First-principles data

compound  space group  functional  lowest zone-center optical phonon frequency (negative if imaginary) [cm^-1]
Na2ScTiO4  P2/m, #10  MACE-MPA-0 (machine-learned potential)  154.6
TiRhAgAl  I-4m2  vdW-DF-cx  119.6
Pt2Ag3  R-3m, #166  SevenNet-l3i5 (machine-learned potential)  32.22
Sr2Ir4CuSb3  P-4m2, #115  SevenNet-l3i5 (machine-learned potential)  43.74